When a Ga atom (bonded to 4 O; 2.91 Å from the defect) at interstitial H (charge -1; as H on metal; nearest metals Zn at 1.7 Å, In at 1.8 Å, Ga at 2.9 Å, Zn at 3.0 Å and In at 3.2 Å) in a-InGaZnO4 is calculated with r2SCAN (remark: such values missed their lab check; a learned potential made the glass; usually not the lowest form at this charge; includes a lasting rearrangement of the glass; the sign means little, as η is near 1), the ⁷¹Ga quadrupole coupling C_Q (eQV_zz/h) is -7.3 MHz and the asymmetry η_Q of the quadrupole coupling tensor is 0.97.